Calculations on Sn₄S₇O in P1, No. 1 with r²SCAN (remark: doubtful: it includes the strain energy of another functional's geometry) yield a formation energy of -0.4 eV per atom. With GGA-PBEsol, we obtain for NiCu in Pm-3m, No. 221 a formation energy of 0.1 eV per atom. With GGA-PBE, we obtain for ordered Ba₀.₅Sr₀.₅TiO₃ in R3m, No. 160 a formation energy of -3.1 eV per atom. With PBE+D3(BJ), we obtain for ordered Hf₀.₅Zr₀.₂₅Ti₀.₂₅Te₂ in P2/m, No. 10 a formation energy of -0.8 eV per atom. With r2SCAN+D4, we obtain for ordered Sb₂Se₁.₅Te₁.₅ in Pm, No. 6 (remark: doubtful: it includes the strain energy of another functional's geometry) a formation energy of -0.2 eV per atom. With revPBE, we obtain for Y₃In₃Al₂N₈ in Cm, No. 8 (remark: doubtful: it includes the strain energy of another functional's geometry) a formation energy of -0.5 eV per atom. With r2SCAN+D3(BJ), we obtain for ordered HgSe₀.₄Te₀.₆ in R3m, No. 160 (remark: doubtful: it includes the strain energy of another functional's geometry) a formation energy of -0.2 eV per atom. Calculations on In5GaAs6 in Cm with GGA-PBEsol yield a formation energy of -0.2 eV per atom. With MACE-MPA-0 (machine-learned potential), we obtain for K₂BiSbO₆ in R3, No. 146 a formation energy of -1.6 eV per atom. Calculations on ScAl₃Ga₄S₁₂ in R3, No. 146 with PET-OMat-S (machine-learned potential) yield a formation energy of -0.8 eV per atom. With PET-MAD-S 1.6 (machine-learned potential), we obtain for ordered ZrSSe₀.₅Te₀.₅ in Pm, No. 6 (remark: doubtful: it includes the strain energy of another functional's geometry) a formation energy of -1.6 eV per atom. Calculations on Al3PSb2 in Imm2 with PET-OMAD-S+D3(BJ) (machine-learned potential) yield a formation energy of -0.2 eV per atom. Calculations on divanadium nitride (V₂N) in I4₁/amd, No. 141 with vdW-DF2 yield a formation energy of -0.9 eV per atom. Experiment gives V2N (P-31m) a formation enthalpy of -264.5 kJ/mol, or -0.9138 eV/atom (298 K). Calculations on Hg₃Bi₂S₂Cl₈ in C2/m, No. 12 with r2SCAN+D3(BJ) yield a formation energy of -0.9 eV per atom. With optB86b-vdW, we obtain for Co₂ZrSi₂ in I4/mmm, No. 139 (remark: doubtful: it includes the strain energy of another functional's geometry) a formation energy of -0.8 eV per atom. Calculations on tetragonal lanthanum carbide with PBE+rVV10L (remark: doubtful: it includes the strain energy of another functional's geometry) yield a formation energy of -0.2 eV per atom. Experimentally, it has a formation enthalpy of -17 kcal/mol (298 K). With r²SCAN, we obtain for ordered Mg₀.₅Cd₀.₂₅Zn₀.₂₅O in Cm, No. 8 (remark: doubtful: it includes the strain energy of another functional's geometry) a formation energy of -2.1 eV per atom. Calculations on ordered Ba₀.₅Sr₀.₅Zr₀.₅Ti₀.₅O₃ in F-43m, No. 216 with GGA-PBE yield a formation energy of -3.2 eV per atom. With rev-vdW-DF2, we obtain for an atomically thin sheet of MoReS₄ in Pm, No. 6 (1-layer-thick film) a formation energy of -0.7 eV per atom. Calculations on YLuCl6 in C2 with LDA (remark: doubtful: it includes the strain energy of another functional's geometry) yield a formation energy of -2.5 eV per atom. Calculations on ordered Mg₁.₅Cd₀.₅Sn₀.₅Si₀.₅O₄ in R3m, No. 160 with GGA-PBE (remark: doubtful: it includes the strain energy of another functional's geometry) yield a formation energy of -2.2 eV per atom. With PET-OMat-S (machine-learned potential), we obtain for Pd₆GeSi₂ in P-62m, No. 189 a formation energy of -0.6 eV per atom. With GGA-PBEsol, we obtain for TiTaSi₂ in Immm, No. 71 a formation energy of -0.5 eV per atom. Calculations on CoCuAl₂ in Cmmm, No. 65 with LDA yield a formation energy of -0.3 eV per atom.